hydroxylated (101) face of α-cristobalite SiO₂ with 4.9 OH nm⁻² present as single silanols, band of the symmetric Si-H stretch of SiH2 bonded to I and O (one mode per cell) at the reacting site after the step O-H* + SiH2I2 → O-SiH2I* + HI, computational cell 1.6 nm² in area | DFT (PBEsol) (remark: the product may have lower forms) | ⟨d⟩ of the stretching bonds 1.488 Å